compound, symmetry, functional, result
Ga4Pd3IrSr2, P-4m2, DFT-r2SCAN, bandwidth of hyperbolic dispersion 0.00 eV; average interband contribution to Im(ε) in the 800–2500 nm range 49
Rh2CaAs2, I4/mmm, DFT-r2SCAN, average spin moment ms per Rh site including the moments it induces 0.33 μ_B
CoCa7N6, Pbcn, DFT-r2SCAN, spacing between the uppermost valence band and the next one of like spin 0.00 eV
MoLaCa2O6, P-1, r2SCAN+U, maximum spin moment within an atomic sphere 0.53 μ_B
Cu2Ni3Hf2, C2/m, DFT-r2SCAN, Hf 5d projected DOS at the Fermi level (states/eV per Hf atom) 0.95; Ni 3d projected DOS at the Fermi level (states/eV per Ni atom) 0.60; Cu 3d projected DOS at the Fermi level (states/eV per Cu atom) 0.16
Pt2Rh, I4/mmm, DFT-r2SCAN, 11 component of the elastic stiffness tensor in Voigt notation 417 GPa; 12 component of the elastic stiffness tensor in Voigt notation 141 GPa; 13 component of the elastic stiffness tensor in Voigt notation 201 GPa; 33 component of the elastic stiffness tensor in Voigt notation 337 GPa; 44 component of the elastic stiffness tensor in Voigt notation 114 GPa; 66 component of the elastic stiffness tensor in Voigt notation 65.6 GPa
Ca2Pt7Al12, P-6, DFT-r2SCAN, imaginary dielectric function ε2 (interband only) at 3 eV 12; imaginary dielectric function ε2 (interband only) at 5 eV 7.3
P2Se, Cm, r2SCAN+rVV10, VB1–VB2 splitting 0.83 eV
AcLa5N6, C2/m, DFT-r2SCAN, electron effective mass 0.27 m_0
CaSnO3, I4/mcm, DFT-r2SCAN, electron effective mass 0.33 m_0
UInSrBr6, P-31c, r2SCAN+U, mean atomic volume 40.0 A^3/atom
PdAg3, I4/mmm, DFT-r2SCAN, imaginary dielectric function ε2 (interband only) at 0.5 eV 5.6; imaginary dielectric function ε2 (interband only) at 0.75 eV 5.4; imaginary dielectric function ε2 (interband only) at 1 eV 14; imaginary dielectric function ε2 (interband only) at 1.25 eV 6.0; imaginary dielectric function ε2 (interband only) at 1.5 eV 7.1; imaginary dielectric function ε2 (interband only) at 2 eV 9.5